DFT results

crystal & symmetry & system & functional & remark & result \\
\hline
CuNi7 & Fm-3m & Zn substituting for Ni (next to 12 Ni), 1 in 28 & DFT (PBEsol) & - & length of lattice vector a 6.960 Å; average nearest-neighbor distance at the 12-coordinate dopant site 2.484 Å; volume change per atom 0.620 % \\
ordered W0.5Mo0.5GeSi & No. 99 & Re_W, site fraction 1/4 & DFT (PBEsol) & - & length of lattice vector a 3.246 Å; unit-cell parameter c 8.015 Å; average nearest-neighbor distance at the 10-coordinate dopant site 2.661 Å; volume change per atom -0.349 % \\
HfTi3CN3 & No. 160 & with +4.5% equibiaxial strain applied parallel to (0001) & DFT (PBEsol) & - & length of lattice vector a 3.188 Å; unit-cell parameter c 28.92 Å \\
Nb17HfN18 & No. 44 & - & DFT (r2SCAN) & - & length of lattice vector a 8.717 Å; unit-cell parameter b 8.718 Å; unit-cell parameter c 10.34 Å \\
NbW & No. 65 & - & DFT (LDA) & - & length of lattice vector a 3.186 Å; unit-cell parameter b 4.493 Å; unit-cell parameter c 4.517 Å; ρ_calc 14.21 g/cm3; nearest-neighbor distance averaged over all atoms 2.754 Å; shortest interatomic distance d_min 2.754 Å \\
Si3Ge5 & P3m1 & P substituting for Ge (site 3 of 5), 5% P & DFT (PBEsol) & - & length of lattice vector a 3.946 Å; unit-cell parameter c 12.81 Å; average nearest-neighbor distance at the 4-coordinate dopant site 2.357 Å; volume change per atom -0.853 % \\
ordered Si0.5Ge0.5 & No. 160 & Ga_Si (next to 4 Si), site fraction 1/16 & DFT (PBE) & - & length of lattice vector a 3.964 Å; unit-cell parameter c 38.96 Å; volume change per atom 0.574 % \\
BiSbSeTe2 & - & I_Te (site 2 of 4) in a sheet, site fraction 1/8 & DFT (PBE) & - & length of lattice vector a 4.369 Å; unit-cell parameter b 7.462 Å; separation of the outermost nuclei along the surface normal 7.390 Å; average nearest-neighbor distance at the 6-coordinate dopant site 3.319 Å; relative change in area per atom 2.851 % \\
B1 PbTe & - & Sb_Pb, site fraction 1/16 & DFT (PBE) & - & length of lattice vector a 6.547 Å; average nearest-neighbor distance at the 6-coordinate dopant site 3.191 Å; volume change per atom -0.671 % \\
HfBa2Si2O8 & No. 100 & - & DFT (LDA) & - & length of lattice vector a 8.687 Å; unit-cell parameter c 5.025 Å; ρ_calc 5.581 g/cm3; nearest-neighbor distance averaged over all atoms 1.819 Å; average distance from Hf to its 5 nearest neighbors 2.006 Å \\
NbTi2Hf2N5 & No. 160 & Zr_Hf (site 1 of 2), doped with 25% zirconium & DFT (r2SCAN) & - & length of lattice vector a 3.119 Å; unit-cell parameter c 37.98 Å; average nearest-neighbor distance at the 6-coordinate dopant site 2.257 Å; volume change per atom 0.308 % \\
AuCuSn2 & P3m1 & In substituting for Sn (site 1 of 6), 16.7% In & DFT (r2SCAN) & - & length of lattice vector a 4.236 Å; unit-cell parameter c 15.91 Å; average nearest-neighbor distance at the 6-coordinate dopant site 2.736 Å; volume change per atom -0.716 % \\
NbZrCN & No. 160 & B_C, doped with 14.3% boron & DFT (PBEsol) & - & length of lattice vector a 3.192 Å; unit-cell parameter c 15.72 Å; average nearest-neighbor distance at the 6-coordinate dopant site 2.270 Å; volume change per atom 0.688 % \\
CuAu-I Ga0.5Al0.5As & - & Ge_As, site fraction 1/16 & DFT (LDA) & - & length of lattice vector a 3.989 Å; unit-cell parameter c 5.634 Å; average nearest-neighbor distance at the 4-coordinate dopant site 2.415 Å; volume change per atom 0.238 % \\
SiSe2 & Ibam & Cl substituting for Se, 4.17% Cl & PBE+D3(BJ) & doubtful: the cell may not be fully relaxed & length of lattice vector a 5.741 Å; unit-cell parameter b 9.583 Å; unit-cell parameter c 5.822 Å; average nearest-neighbor distance at the 2-coordinate dopant site 2.335 Å; volume change per atom -1.010 % \\
NbSiC2 & No. 186 & - & DFT (PBE) & - & length of lattice vector a 3.223 Å; unit-cell parameter c 11.05 Å \\